Simulation summary

- stishovite (SiO2) in P42/mnm, (001) surface, 8.1 Å film: GGA-PBE mean nearest-neighbour distance 1.703 Å, slab thickness d between the centres of the outermost atoms 7.006 Å, smallest interatomic separation 1.667 Å
- antifluorite Li2Te in Fm-3m, (111) surface, 3.7 Å film: PBE+D3(BJ)+SOC E_vac − E_VBM 4.41 eV
- AlInO3 in C2/m, No. 12: GGA-PBEsol (remark: doubtful) mh* (harmonic average over directions) 3.193 mₑ
- hydrophilite (CaCl2): GGA-PBEsol highest zone-center phonon frequency of the computed cell 248.5 1/cm
- GeSb2Te4 in R3m, No. 160, two-dimensional structure, 1-layer slab: HSE calculated energy gap 0.60 eV
- AlGa2InO6 in R3, No. 146: GGA-PBE mixing enthalpy with respect to R3 InGa3O6 and R3 InAl3O6 1.121 meV per atom
- NTe2TiZr in R3m, No. 160, two-dimensional structure, 1-layer slab: PBE+D3(BJ) (remark: doubtful) workfunction 4.33 eV
- Ge4PbSi3 in P-43m, No. 215: AM05 atomic volume 23.9 A^3/atom